Task: estimate the r2SCAN+rVV10 result for layered hexagonal (held flat) AlN with In on 16.7% of the cation sites and Y on 16.7% of the cation sites (stress-free, one quasi-random Al32In8Y8N48 cell) (remark: not checked against measurements).
Answer: unit-cell dimension a 3.473 Å and c-axis lattice constant 4.503 Å

Q: What does r2SCAN+rVV10 give for rock-salt SrO with 1 Ba for Sr in 16 formula units (stress-free, space group Im-3m, pseudocubic axes a ≤ b ≤ c) (remark: not checked against measurements)?
A: The length of lattice vector a is 5.168 Å, the cell parameter along the b axis is 5.168 Å, the c lattice parameter is 5.168 Å and the formula unit volume Vfu is 34.51 Å^3.

Task: estimate the r2SCAN result for zirconium mononitride (Fm-3m) (at a constant hydrostatic tensile stress of 2 GPa).
Answer: length of lattice vector a 4.598 Å
In the lab, ZrN (fcc, Fm-3m) at ambient pressure shows a = 4.577 Å.

Q: What does r2SCAN give for layered hexagonal ZnO alloyed with Ca (25% of the cation sublattice), flat layers imposed (film constrained in plane to the (0001) net of the wurtzite phase, equibiaxial strain 0%, alloy modeled by one Zn36Ca12O48 SQS) (remark: not checked against measurements)?
A: The unit-cell dimension a is 3.378 Å and the c-axis lattice constant is 4.883 Å.

Task: estimate the PBEsol result for rocksalt MgO with 4 Mg replaced by Be in a supercell of 16 formula units (one quasi-random cell, (001) film clamped to the lattice of VN, space group P1, pseudocubic axes a ≤ b) (remark: not checked against measurements; the film keeps a shear from its dopants' order).
Answer: length of lattice vector a 4.062 Å, cell parameter along the b axis 4.068 Å and c lattice parameter 4.273 Å

Task: estimate the LDA result for boron and lutetium co-doped zinc blende AlN, 16.7 at.% B and 16.7 at.% Lu on the cation sublattice (unstressed, disorder represented by a single Al32B8Lu8N48 quasirandom cell) (remark: not checked against measurements).
Answer: unit-cell dimension a 4.360 Å

Q: What does PBEsol give for ruthenium oxide (P4_2/mnm) (rutile prototype, Strukturbericht C4)?
A: The length of lattice vector a is 4.466 Å and the c lattice constant is 3.093 Å.
In the lab, RuO2 (P42/mnm) shows a = 4.51, c = 3.11 Å (tetragonal).

Task: estimate the r2SCAN+rVV10 result for beryllium and tin co-doped zinc blende GaN, 4.17 at.% Be and 4.17 at.% Sn on the cation sublattice (unstressed, disorder represented by a single Ga44Be2Sn2N48 quasirandom cell) (remark: not checked against measurements).
Answer: unit-cell dimension a 4.489 Å

Task: estimate the r2SCAN+rVV10 result for zinc blende Al0.67Sc0.33N with As on 4.17% of the anion sites (stress-free, one quasi-random Al32Sc16N46As2 cell) (remark: not checked against measurements).
Answer: unit-cell dimension a 4.580 Å

Task: estimate the HSE06 result for orthorhombic Pca2_1 HfO2:Sr (3.12% of cation sites) with compensating vacancies on 1.56% and additional uncompensated vacancies on 3.12% of the O sites (unstressed, disorder represented by a single Hf31SrO61 quasirandom cell) (remark: not checked against measurements).
Answer: unit-cell dimension a 5.256 Å, unit-cell edge b 5.034 Å and c-axis lattice constant 5.072 Å

Q: What does r2SCAN+rVV10 give for layered hexagonal GaN alloyed with Cr (4.17% of the cation sublattice), flat layers imposed (unstressed, disorder represented by a single Ga46Cr2N48 quasirandom cell) (remark: not checked against measurements)?
A: The unit-cell dimension a is 3.312 Å and the c-axis lattice constant is 4.667 Å.

Q: What does LDA give for rock-salt MgO with 1 Sc and 1 Li on Mg sites in a 16-formula-unit supercell (lowest-energy configuration found, zero stress, space group I4/mmm, pseudocubic axes with a ≤ b ≤ c) (remark: not checked against measurements)?
A: The length of lattice vector a is 4.172 Å, the cell parameter along the b axis is 4.172 Å, the c lattice parameter is 4.180 Å and the formula unit volume Vfu is 18.19 Å^3.

Task: estimate the r2SCAN result for layered hexagonal BeO alloyed with Zn (41.7% of the cation sublattice), flat layers imposed (unstressed, disorder represented by a single Be28Zn20O48 quasirandom cell) (remark: not checked against measurements).
Answer: unit-cell dimension a 2.989 Å and c-axis lattice constant 4.776 Å

Q: What does r2SCAN+rVV10 give for lithium and scandium co-doped zinc blende ZnO, 4.17 at.% Li and 4.17 at.% Sc on the cation sublattice (unstressed, disorder represented by a single Zn44Li2Sc2O48 quasirandom cell) (remark: not checked against measurements)?
A: The unit-cell dimension a is 4.544 Å.

Q: What does r2SCAN+rVV10 give for polar o-HfO2 co-doped on the cation sublattice with Si (6.25%) and Sn (6.25%) (unstressed, disorder represented by a single Hf28Si2Sn2O64 quasirandom cell) (remark: not checked against measurements; the polar phase is strongly distorted)?
A: The unit-cell dimension a is 5.314 Å, the unit-cell edge b is 4.985 Å and the c-axis lattice constant is 5.036 Å.

Q: What does r2SCAN give for layered hexagonal Zn0.67Mg0.33O, held flat, with Zr substituted on 2.08% of cation sites and 2.08% of cation sites left vacant for charge compensation (unstressed, disorder represented by a single Zn30Mg16ZrO48 quasirandom cell) (remark: not checked against measurements)?
A: The unit-cell dimension a is 3.444 Å and the c-axis lattice constant is 4.397 Å.

Task: estimate the PBEsol result for zincblende ZnO with 4.17% Mn cation substitution (unstressed, disorder represented by a single Zn46Mn2O48 quasirandom cell) (remark: not checked against measurements).
Answer: unit-cell dimension a 4.553 Å

Task: estimate the PBEsol result for zinc blende Al0.67Sc0.33N with C on 4.17% of the anion sites and O on 4.17% of the anion sites (unstressed, disorder represented by a single Al32Sc16C2N44O2 quasirandom cell) (remark: not checked against measurements).
Answer: unit-cell dimension a 4.540 Å

Q: What does PBEsol give for AlN in the flat-layer P6_3/mmc-type hexagonal structure (planarity imposed), with Li on 2.08% and Hf on 4.17% of cation sites (unstressed, disorder represented by a single Al45Hf2LiN48 quasirandom cell) (remark: not checked against measurements)?
A: The unit-cell dimension a is 3.323 Å and the c-axis lattice constant is 4.174 Å.

Task: estimate the r2SCAN result for layered hexagonal AlN, held flat, with Hf substituted on 6.25% of cation sites and 2.08% of cation sites left vacant for charge compensation (film constrained in plane to the (0001) net of the wurtzite phase, equibiaxial strain +1%, alloy modeled by one Al44Hf3N48 SQS) (remark: not checked against measurements).
Answer: unit-cell dimension a 3.174 Å and c-axis lattice constant 4.442 Å

Q: What does PBEsol give for the 8-formula-unit CaTiO3 perovskite supercell with 1 In substituted for Ti and 1 F for O (lowest-energy config. found, stress = 0, SG P1, pseudocubic a ≤ b ≤ c) (remark: not checked against measurements)?
A: The length of lattice vector a is 3.819 Å, the cell parameter along the b axis is 3.834 Å, the c lattice parameter is 3.864 Å, the formula unit volume Vfu is 56.56 Å^3, the average bond angle at the anions bridging octahedra is 151.3 deg and the maximum angular distortion of the unit cell from 90° is 1.5 deg.

Q: What does RPBE give for AlSb (F-43m)?
A: The length of lattice vector a is 6.276 Å.
In experiments on it, a = 6.136 Å (298 K).

Task: estimate the r2SCAN result for AlN in the flat-layer P6_3/mmc-type hexagonal structure (planarity imposed), with Mg on 8.33% and Si on 8.33% of cation sites (film constrained in plane to the (0001) net of the wurtzite phase, equibiaxial strain -1%, alloy modeled by one Al40Mg4Si4N48 SQS) (remark: not checked against measurements).
Answer: unit-cell dimension a 3.082 Å and c-axis lattice constant 4.495 Å

Q: What does LDA give for layered hexagonal (held flat) Al0.75Sc0.25N with Zn on 2.08% of the cation sites and Hf on 2.08% of the cation sites (stress-free, one quasi-random Al34Sc12HfZnN48 cell) (remark: not checked against measurements)?
A: The unit-cell dimension a is 3.383 Å and the c-axis lattice constant is 4.231 Å.